DFT results

bare Mo(110), reaction [C2H5O]* + Mo(NtBu)2(NMe2)2 → NMe2* + [C2H5O]Mo(NtBu)2(NMe2) (Mo(NtBu)2(NMe2)2 = bis(tert-butylimido)bis(dimethylamido)molybdenum) at a full inhibitor layer of ethanol (bound by EtOH → C2H5O* + ½ H2; 5.9 per nm²), 1.54 nm² cell; r2SCAN+rVV10 (remark: not checked against measurements); ΔE_rxn (separated reactants → adsorbed products): 0.31 eV
oxygen interstitial in low-density a-InGaZnO4 with a density of 5.53 g cm⁻³, at a site where it rests at charge 0 as a peroxide ion, with O bonded to Zn at 1.89 Å, In at 2.10 Å, and O bonded to Ga at 1.88 Å, Zn at 2.13 Å, Fermi level at the conduction band minimum, against ½O2; DD-PBE0 (remark: a learned potential made the glass; not checked against measurements, and a related check on crystals missed; one site in one model; includes a lasting rearrangement of the glass); defect formation energy, q = -2: -1.60 eV
monoclinic gallium oxide, Ga-site Ge (Ge_{Ga}), tetrahedral Ga site, charge +1, no free-carrier scattering, 1e20 defects/cm³, 300 K, relaxation-time approximation; r2SCAN + T-matrix and Boltzmann transport (remark: this method missed its lab check on dopants that give free carriers; the defect's scattering is probably a little low); phonon frequency at 50% cumulative lattice thermal conductivity: 2.3 THz; phonon mean free path at 50% cumulative thermal conductivity: 83 nm
uncovered (111) face of iridium, Cl atom (bonded to 3 Ir of the surface; one of 2 alike) of the adsorbed product of the step MoO2Cl* → MoO2* + Cl* (earlier: MoO2Cl2 dissociates at its bond to Cl), coverage 0.98 per nm²; RPBE ΔSCF on r2SCAN+rVV10 geometries (remark: not checked against measurements; the product may have lower forms); ΔBE(Cl 2p3/2) vs. Cl bonded to Mo in MoO2Cl2(g) (adsorbate-free surface work function Φ added): -2.28 eV